Simulation summary

Calculations on an O vacancy defect (v_O) in K6Si2O7 (P21/c) (4e site, x = 0.43, y = 0.66, z = 0.63, in the growth limit that most favours the defect) with r2SCAN with HSE06 band edges (remark: further charges may be stable) yield a formation energy with Fermi level in mid gap of 0.46 eV.

Calculations on S on N's site in Sm2O2(CN2) (P-3m1) (in the growth that favours it most) with r2SCAN with HSE06 band edges (remark: further charges may be stable) yield a formation energy with Fermi level in mid gap of 4.16 eV.

With r2SCAN with HSE06 band edges, we obtain for Li on Zn's site in smithsonite (ZnCO3) (R-3c) (in the growth that favours it most) (remark: further charges may be stable) a formation energy with Fermi level in mid gap of -0.52 eV.

With r2SCAN with HSE06 band edges, we obtain for a native N interstitial (N_i) in calcium magnesium nitride (P-3m1) (at the chemical potential limit most favorable to the defect) a formation energy with Fermi level in mid gap of 3.25 eV.

With r2SCAN with HSE06 band edges, we obtain for H at an interstitial site (H_i) in orthorhombic strontium bismuth niobium oxide (at the chemical potential limit most favorable to the defect) a formation energy with Fermi level in mid gap of -0.25 eV.

With r2SCAN with HSE06 band edges, we obtain for a Zn-on-Mg antisite (Zn_Mg) in Mg2CdZnS4 (I-42m) (at the chemical potential limit most favorable to the defect) a formation energy with Fermi level in mid gap of 0.02 eV.

With r2SCAN with HSE06 band edges, we obtain for interstitial Cu in CuSCN (P63mc) (in equilibrium with the phases into which the crystal would decompose) a formation energy with Fermi level in mid gap of 1.89 eV.

With r2SCAN with HSE06 band edges, we obtain for C at the As position (C_As) in TaRuAs (F-43m) (at the chemical potential limit most favorable to the defect) (remark: further charges may be stable) a formation energy with Fermi level in mid gap of 5.23 eV.

With r2SCAN with HSE06 band edges, we obtain for Li at an interstitial site (Li_i) in anhydrous zinc sulfate (Pnma) (at the chemical potential limit most favorable to the defect) (remark: further charges may be stable; By its imaginary polar vibration the perfect crystal would distort at 0 K, and these numbers are for the undistorted form) a formation energy with Fermi level in mid gap of 0.48 eV.

With r2SCAN with HSE06 band edges, we obtain for O at the S position (O_S) in 10H-zinc(II) sulfide (P63mc) (Wyckoff 2b, x = 1/3, y = 2/3, z = 0.18, at the chemical potential limit most favourable to the defect) a formation energy with Fermi level in mid gap of 0.66 eV.

Calculations on Sn on Be's site in Ag2BeSnSe4 (I-42m) (in the growth that favours it most) with r2SCAN+rVV10 with HSE06 band edges (remark: further charges may be stable) yield a formation energy with Fermi level in mid gap of 0.96 eV.

With r2SCAN with HSE06 band edges, we obtain for Al on Mg's site in Ba2Mg(BO3)2 (R-3m) (in the growth that favours it most) a formation energy with Fermi level in mid gap of 0.40 eV.